DFT results

- orthorhombic Nb8Sn3AuC4 (Imm2), at 1.5 GPa: SG4 density of states N(E) averaged over approximately EF ± 0.4 eV 0.503 states/eV per atom